Within ωB97X-D3(BJ), the gas-phase ligand exchange WBr5 + AlI3 → WBr4I + AlBrI2 is found to have a reacting W-Br bond length in reactant 1 of 2.39 Å, a W-Br Mayer BO (reacting bond, reactant 1) of 1.20, a q(W) (Hirshfeld, reactant 1) of 0.39 e, a second reactant's reacting Al–I bond length of 2.43 Å, a MBO of the reacting Al–I bond in reactant 2 of 1.29 and a Hirshfeld charge of the aluminum atom in the second reactant of 0.35 e.